According to HSE12, a CrAsTe(1 0 0) slab (Pca2<sub>1</sub>) (thickness t = 9.4 Å) has a calculated electronic band gap of 0.68 eV.

At the LDA level, Bi substituting for Sb in Sc4SbTe3 (Cmmm) (1 in 4) shows an electronic DOS in a window of about ±0.4 eV centered on the Fermi energy of 0.722 states/eV per atom.